Calculated properties

With PBE, we obtain for GeSiTi2 [Pmmm] an a-axis lattice constant of 3.666 Å, a lattice constant b of 3.792 Å, a unit-cell parameter c of 4.441 Å, a crystal density of 5.284 g cm⁻³ and a mean nearest-neighbour distance of 2.637 Å.